{"compound": "SrAg2Se2", "space_group": "C2/c", "method": "HSE06", "theoretical smallest direct gap [eV]": 1.454, "hole mass (harmonic mean over directions) [m_e]": 0.670}
{"compound": "chalcopyrite cadmium germanium diphosphide", "system": "+2.4% (110) biaxial strain, out-of-plane dimension fixed", "method": "HSE06", "mean distance to the nearest neighbour [Å]": 2.422, "shortest distance from Ge to its first shell of neighbours [Å]": 2.363, "longest distance from Ge to its first shell of neighbours [Å]": 2.376}
{"compound": "Mn3Ir", "space_group": "Pm-3m", "method": "BEEF-vdW", "remark": "doubtful: the cell is unstable against strain in DFT", "bulk modulus [GPa]": 250}
{"compound": "Ti4CoNiAl5", "space_group": "Pm", "method": "HISS", "density of states within about 0.4 eV of the Fermi level [states/eV per atom]": 0.337}